First-principles data

Crystal  System  Theory  Remark  Result
amorphous InGaZnO<sub>4</sub> (a-InGaZnO<sub>4</sub>)  O atom (bonded to 2 In and 1 Ga at 1.86 to 2.14 Å), defect-free quenched configuration #1  DFT (r2SCAN)  such values missed their lab check; a learned potential made the glass; the sign means little, as η is near 1  ¹⁷O quadrupole coupling constant (C_Q) 3.71 MHz; asymmetry parameter η of the electric field gradient tensor 0.93
the aqueous cleavage of the Si-Ge bond of Si(GeH3)(OH)2-GeH3 (a cluster model of SiGe) by water (helped by F⁻)  3 further explicit waters, etchant at 1 mol/L, direct path with no adduct  ωB97M-V/SMD//B3LYP-D4  this method missed its lab check  electronic energy of the pre-reaction complex with respect to the separated reactants -58.1 kJ/mol; electronic energy of the first transition state relative to the separated reactants (Si-O forms, Si-Ge breaks and H transfer) 0.1 kJ/mol; electronic energy of the intermediate (bond cleaved, new group on the center) relative to the separated reactants -37.5 kJ/mol; TS2 electronic energy (H transfer, vs. free reactants) -29.9 kJ/mol; E<sub>elec</sub>(PC) rel. to isolated reactants -142.7 kJ/mol
amorphous Al2O3 with 7.2 OH per nm², carrying the product of Mo(cht)(CO)3 → Mo(cht)(CO)2* + CO  reaction Mo(cht)(CO)2* + H2 → Mo(cht)(CO)2(H2) (which leaves the surface), 1.11 nm² supercell, gas pressure 10 Pa  transition-state theory on HSE06-D3(BJ)//r²SCAN+rVV10  not checked against measurements; one patch of a glass that a learned potential made; the slab has a lower form  log10 of the net turnover frequency in s⁻¹ at 150 °C, neglecting competing reactions -6.9; log10 of the net turnover frequency in s⁻¹ at 250 °C, neglecting competing reactions -4.2; log10 of the net turnover frequency in s⁻¹ at 350 °C, neglecting competing reactions -2.8; log10 of the net turnover frequency in s⁻¹ at 450 °C, neglecting competing reactions -1.9
the reaction HI* → H* + I* on Mo/N-terminated β-Mo2N(001)  -  rev-vdW-DF2  not checked against measurements  energy of reaction with all species adsorbed separately -2.35 eV